With r2SCAN+rVV10, we obtain for Ti8C4NO3 (R-3m) an E_f of -1.92 eV per atom. Calculations on monoclinic Au2Cu8Si (C2/m) with SevenNet-l3i5 (machine-learned potential) yield an E_f of -0.02 eV per atom. With DFT (r2SCAN), we obtain for orthorhombic LuCuO3 (Pnma) an E_f of -2.25 eV per atom. With DFT (LDA), we obtain for BaPd2Ga (P63/mmc) (remark: doubtful: it includes the strain energy of another functional's geometry) an E_f of -0.68 eV per atom. With rev-vdW-DF2, we obtain for orthorhombic GeO (Pca2_1) an E_f of -1.33 eV per atom. In the lab, GeO (phase not stated) shows a formation enthalpy of -262 kJ/mol, or -1.36 eV/atom (298 K). Calculations on monoclinic BaSrAgB2S6 (Cm) with DFT (PBEsol) yield an E_f of -1.01 eV per atom. With rev-vdW-DF2, we obtain for BaMgS2 (Pnma) (remark: doubtful: it includes the strain energy of another functional's geometry) an E_f of -1.90 eV per atom. Calculations on NaTaBr6 (C2/m) with DFT (r2SCAN) (remark: doubtful: it includes the strain energy of another functional's geometry) yield an E_f of -1.38 eV per atom. With DFT (PBEsol), we obtain for rhombohedral Ge13Si (R3) an E_f of 0.00 eV per atom. Calculations on monoclinic Al5In3Sb4As4 (Cm) with DFT (LDA) (remark: doubtful: it includes the strain energy of another functional's geometry) yield an E_f of -0.05 eV per atom. Calculations on La2PbGe2 (P4/mbm) with DFT (r2SCAN) yield an E_f of -0.87 eV per atom. Calculations on Hf3SiN (Cmcm) with r2SCAN+SOC (remark: doubtful: it includes the strain energy of another functional's geometry) yield an E_f of -1.25 eV per atom. With SevenNet-l3i5+D3(BJ) (machine-learned potential), we obtain for monoclinic Cd2Ga8P8SeS (Pm) an E_f of -0.41 eV per atom. With SevenNet-0 (machine-learned potential), we obtain for YbCdSn (P-62m) an E_f of -0.56 eV per atom. With GAM, we obtain for trigonal La2Pd6B (P-3m1) (remark: doubtful: it includes the strain energy of another functional's geometry) an E_f of -0.57 eV per atom. Calculations on Sc4HfN5 (Immm) with r2SCAN+SOC (remark: doubtful: it includes the strain energy of another functional's geometry) yield an E_f of -2.20 eV per atom. Calculations on orthorhombic CsKC2 (Pnma) with r2SCAN+SOC (remark: doubtful: it includes the strain energy of another functional's geometry) yield an E_f of 0.08 eV per atom. Calculations on trigonal CsKCd2Sb2 (P-3m1) with hybrid DFT (HSE06) yield an E_f of -0.48 eV per atom. With RPA@r2SCAN, we obtain for cubic GaB3N4 (P-43m) an E_f of -0.78 eV per atom. With hybrid DFT (HSE06), we obtain for monoclinic HfTi2Fe3Ir2RhGa3 (Cm) an E_f of -0.57 eV per atom. Calculations on a 2D sheet of monoclinic In7GaSe5S3 (Pm) (1 layer) with PBEsol+D3(BJ) (remark: doubtful: it includes the strain energy of another functional's geometry) yield an E_f of -0.42 eV per atom. Calculations on NbRuSi (P-62m) with RPA@PBEsol (remark: doubtful: it includes the strain energy of another functional's geometry) yield an E_f of -0.66 eV per atom. With mBEEF, we obtain for trigonal Ti10Ga6C (P-31m) (remark: doubtful: it includes the strain energy of another functional's geometry) an E_f of -0.59 eV per atom. Calculations on monoclinic Hf3Cd2HgGa6 (C2/m) with MACE-MPA-0 (machine-learned potential) yield an E_f of -0.26 eV per atom.